Simulation summary

We ran r2SCAN+rVV10 on polar orthorhombic Hf<sub>0.5</sub>Zr<sub>0.5</sub>O<sub>2</sub> (space group 29) with a cation-site Ti fraction of 6.25% (coherently strained (001) film, -3% biaxial, disorder represented by one Hf<sub>15</sub>Zr<sub>15</sub>Ti<sub>2</sub>O<sub>64</sub> quasirandom cell, single ferroelectric domain, 1-axis long, 3-axis parallel to the fluorite-referenced polarization) (remark: not checked against measurements; functionals disagree widely) and found that its 33 component of the piezoelectric stress tensor e is -0.43 C m⁻². We ran PBEsol ΔSCF on r2SCAN+rVV10 geometries on a C atom (bonded to 2 H and 2 C; one of 2 alike) of intact adsorbed BuOH on (2×2)-O/Ru(0001) (0.25 ML, hcp hollow) (adsorption density 0.99 nm⁻²) (remark: not checked against measurements; the hole is probably overscreened in this small cell) and found that its core-level C 1s binding-energy shift (relative to C bonded to 2 H and 2 C in gaseous BuOH, 1.52 and 1.52 Å from its heavy neighbours, after adding the adsorbate-free surface's work function) is -0.60 eV. When the reaction Si2H6(g) → SiH3* + SiH3* (dissociative adsorption) at neighbouring atoms of two dimers in one row (bare Ge and bare Ge) on otherwise H-covered Si(001)-2×1 (2.36 nm² cell) is calculated with transition-state theory on r2SCAN+rVV10 (remark: this method missed its lab check on barriers), the log10 k<sub>ads</sub>→TS (k in s⁻¹) at 800 °C is 10.0 and the log10 k<sub>ads</sub>→TS (k in s⁻¹) at 1000 °C is 10.2. When AlH<sub>3</sub>(N(CH<sub>3</sub>)<sub>3</sub>) adsorbed on Al-terminated Al<sub>3</sub>Ti(110) is calculated with RPBE//rev-vdW-DF2 (remark: the same calculation in rev-vdW-DF2 missed its lab check on binding energies), the ΔG of adsorption at 200 °C and a pressure of 10 Pa, harmonic adsorbate model is 0.72 eV, the ΔG of adsorption at 300 °C and a pressure of 10 Pa, harmonic adsorbate model is 0.99 eV and the ΔG of adsorption at 400 °C and a pressure of 10 Pa, harmonic adsorbate model is 1.27 eV. We ran PBEsol Born charges on the cell's unreacted Si-H bonds (7, held in place) around the step SiH2Cl2(g) → SiH2Cl* + Cl* (at two bonded surface atoms (bare Ge and bare Ge)) on otherwise hydrogen-covered silicon (110) face (lateral cell size 1.3 nm²) (remark: not checked against measurements; the product may have lower forms; rough, from few k-points) and found that its total infrared stretching intensity after the reaction step, polarised perpendicular to the surface is 37 km/mol. We ran LAK on r2SCAN geometries on a Ga atom (with a share of the trapped electrons; neighbours O at 1.87, 1.93 and 2.06 Å; nearest metal In at 2.85 Å; 1.55 Å from the defect) at an O vacancy (charge 0; the missing O was bonded to 2 In, 1 Ga and 1 Zn; nearest metals Ga at 1.5 Å, Zn at 2.2 Å, In at 2.3 Å, In at 2.8 Å and Ga at 3.3 Å) in amorphous InGaZnO4 (cooled at 270 K/ps) (remark: such values missed their lab check; a learned potential made the glass) and found that its ⁷¹Ga quadrupole coupling C_Q (eQV_zz/h) is 24.3 MHz and its EFG tensor asymmetry is 0.20. When the gas-phase reaction TaCl4(OSiH3) → TaCl3(OSiH3) + Cl is calculated with PBE0-D3(BJ), the bond dissociation enthalpy at 298 K is 375.2 kJ/mol and the entropy of reaction at 298 K and 1 bar is 147 J/(mol K). When a C atom (in C4H10Ga; bonded to 2 H, C and Ga) of reacted GaEt3 (split into C4H10Ga (on W) and C2H5 (on W)) on uncovered (110) face of tungsten (adsorption density 0.88 nm⁻²) is calculated with r2SCAN ΔSCF on r2SCAN+rVV10 geometries (remark: not checked against measurements; other products may be lower), the core-level C 1s binding-energy shift (relative to C bonded to 2 H, C and Ga in gaseous GaEt3, after adding the adsorbate-free surface's work function) is -0.95 eV, the initial-state part of the C 1s shift (relative to C bonded to 2 H, C and Ga in gaseous GaEt3, after adding the adsorbate-free surface's work function) is 1.26 eV and the final-state (screening) part of the C 1s shift (relative to C bonded to 2 H, C and Ga in gaseous GaEt3, after adding the adsorbate-free surface's work function) is -2.21 eV. We ran r2SCAN-D4//ωB97X-D3(BJ) on the gas-phase dissociative electron attachment e⁻ + ZrCl2(OMe) → ZrCl2 + OCH3⁻ (remark: not checked against measurements) and found that its thermochemical threshold E<sub>th</sub>(0 K) is 3.70 eV. When the reaction HBr + Al(OH)<sub>2</sub>(NHAl(OH)<sub>2</sub>(H<sub>2</sub>O))(H<sub>2</sub>O) → Al(OH)<sub>2</sub>(NH<sub>2</sub>)(H<sub>2</sub>O) + AlBr(OH)<sub>2</sub>(H<sub>2</sub>O) in water (1 M in pure H2O, no dissociation, no explicit solvent waters) is calculated with DLPNO-CCSD(T)/CBS//B3LYP-D4 plus ωB97M-V/SMD solvation (remark: checked against only a few measurements), the Gibbs free energy change for the reaction at 25 °C is -75.1 kJ/mol. We ran DD-PBE0 on interstitial O in amorphous Ga2O3 (at a site where it rests at charge 0 as a peroxide ion, with O bonded to Ga at 2.07 Å, Ga at 2.08 Å, and O bonded to Ga at 1.92 Å, Ga at 1.96 Å, Fermi level at the conduction band minimum, against ½O2) (remark: a learned potential made the glass; not checked against measurements, and a related check on crystals missed; one site in one model) and found that its formation energy in charge state 0 is 0.75 eV and its formation energy in charge state -2 is -3.37 eV. We ran harmonic transition-state theory on RPBE//rev-vdW-DF2 on IrI* → Ir* + I* on Ir(111) and found that its log10 k<sub>fwd</sub> (s⁻¹) at 200 °C is 4.0, its log10 k<sub>fwd</sub> (s⁻¹) at 300 °C is 5.4, its log10 k<sub>fwd</sub> (s⁻¹) at 400 °C is 6.5 and its common logarithm of the rate constant of the back reaction in s⁻¹ per site, at 300 °C and unit coverages is 10.7. When an F atom (bonded to Mo) of intact adsorbed MoF6 on bare RuAl(110) (coverage 1.00 per nm²) is calculated with r2SCAN+rVV10 (remark: partly dissociated, with a bond stretched by over 18%; at best metastable, as a reacted form is lower), the r(F-Mo) is 1.88 Å and the vertical offset Δz from the highest non-H atom of the pre-adsorption surface is 3.7 Å. We ran RPBE//rev-vdW-DF2 on Hdmap adsorbed on Ni(111) (Hdmap: 1-dimethylamino-2-propanol) (remark: the same calculation in rev-vdW-DF2 missed its lab check) and found that its E<sub>ad</sub> (negative = bound) is 0.40 eV and its E<sub>f</sub> (vs. CH<sub>4</sub>(g), H<sub>2</sub>O(g), NH<sub>3</sub>(g), H<sub>2</sub>(g)) is 6.03 eV. We ran PBEsol (partly with r2SCAN force constants) + T-matrix and Boltzmann transport on interstitial H in monoclinic ZrO2 (P21/c) (charge +1, no free-carrier scattering, 1e20 defects/cm³) (remark: the same calculation in r2SCAN missed its lab check on dopants that give free carriers; the defect's scattering is probably a little low; the host's anharmonic force constants fit less well than usual) and found that its ⟨τ<sub>ph</sub>-def⁻¹⟩ at 1.5 THz (IFC perturbation only) is 0.36 ns⁻¹, its ⟨τ<sub>ph</sub>-def⁻¹⟩ at 2 THz (IFC perturbation only) is 1.0 ns⁻¹, its ⟨τ<sub>ph</sub>-def⁻¹⟩ at 3 THz (IFC perturbation only) is 6.8 ns⁻¹, its ⟨τ<sub>ph</sub>-def⁻¹⟩ at 4 THz (IFC perturbation only) is 24 ns⁻¹, its ⟨τ<sub>ph</sub>-def⁻¹⟩ at 6 THz (IFC perturbation only) is 45 ns⁻¹ and its ⟨τ<sub>ph</sub>-def⁻¹⟩ at 8 THz (IFC perturbation only) is 57 ns⁻¹. When a Si dopant on an O site in B-Ta<sub>2</sub>O<sub>5</sub> (site 4e (2 × Ta, mean bond length 1.91 Å)) is calculated with DFT-HSE06, the shortest Si–O separation, defect charge +6 is 1.74 Å, the Si displacement from the ideal lattice site, charge state +6 is 1.96 Å, the shortest Si–O separation, defect charge +2 is 1.69 Å, the Si displacement from the ideal lattice site, charge state +2 is 1.96 Å, the shortest Si–O separation, defect charge +1 is 1.69 Å and the Si displacement from the ideal lattice site, charge state +1 is 1.96 Å.